Fm-3m ZrN(100) on I41md TaP(001)
functional: r2SCAN+rVV10
remark: the work of separation and contact potential missed their lab checks
work of interfacial separation: 3.71 J m⁻²

NbRh3(100) (Pm-3m)/ZnGa2O4(100) (Fd-3m)
functional: r2SCAN+rVV10
remark: this method failed a lab check: work of separation
work of interfacial separation: 2.77 J m⁻²

Ir(111)/SiO2(111) (α-cristobalite type)
functional: r2SCAN+rVV10
remark: this method failed a lab check: a work of adhesion's change between two substrates
work of separation (WoS): 0.28 J m⁻²
work of adhesion (capped at twice the metal surface energy): 0.28 J m⁻²
contact angle (CA): 154 deg

P63/mmc Tm(10-11) on I41md NbP(001)
functional: r2SCAN+rVV10
remark: the work of separation and contact potential missed their lab checks
work of interfacial separation: 3.04 J m⁻²
interfacial contact potential: -1.25 eV

Sn(100)/lithium niobate-type LiTaO3(11−20)
functional: r2SCAN+rVV10
remark: this method failed a lab check: a work of adhesion's change between two substrates
work of separation (WoS): 0.31 J m⁻²
work of adhesion (capped at twice the metal surface energy): 0.31 J m⁻²

P63/mmc Ti2AlN(0001) on P-43m Cu3NbS4(110)
functional: r2SCAN+rVV10
remark: this method failed a lab check: work of separation
work of interfacial separation: 2.96 J m⁻²

P3121 GaPO4(0001) on R-3 CaSnO3(0001)
functional: r2SCAN+rVV10
work of interfacial separation: 1.89 J m⁻²
potential step due to the interface dipole: 3.07 eV

Cu3TaSe4(100) (P-43m)/Sr3P4(110) (Fdd2)
functional: r2SCAN+rVV10
work of interfacial separation: 0.69 J m⁻²

GaSe(0001) (P63/mmc)/BP(111)B (F-43m)
functional: r2SCAN+rVV10
work of interfacial separation: 0.25 J m⁻²
minimum atom–atom distance between film and substrate: 2.92 Å
potential step due to the interface dipole: -0.43 eV

I41md TaP(001) on R3m MoS2(0001)
functional: r2SCAN+rVV10
remark: this method failed a lab check: work of separation
work of interfacial separation: 0.49 J m⁻²

ZrB2(10-11) (P6/mmm)/NbAs(001) (I41md)
functional: r2SCAN+rVV10
remark: the work of separation and contact potential missed their lab checks
work of interfacial separation: 2.11 J m⁻²
interfacial contact potential: -0.23 eV

CsH(100) (Fm-3m)/BaAu2O4(112) (I41/a)
functional: r2SCAN+rVV10
work of interfacial separation: 1.03 J m⁻²

Pd(111) on LiGaO2(100) (β-NaFeO2 structure)
functional: r2SCAN+rVV10
remark: this method failed a lab check: a work of adhesion's change between two substrates
work of separation (WoS): 1.17 J m⁻²
work of adhesion (capped at twice the metal surface energy): 1.17 J m⁻²
contact angle (CA): 112 deg

SiO2(001) (I-42d)/RbCaF3(100) (Pm-3m)
functional: r2SCAN+rVV10
work of interfacial separation: 0.57 J m⁻²
potential step due to the interface dipole: 1.51 eV

Mg(0001)/rock salt-type VC(110)
functional: r2SCAN+rVV10
work of separation (WoS): 2.74 J m⁻²
work of adhesion (capped at twice the metal surface energy): 1.33 J m⁻²
contact angle (CA): 0 deg

P4/nmm LaCuOS(001) on P4/nmm BaHBr(001)
functional: r2SCAN+rVV10
work of interfacial separation: 0.33 J m⁻²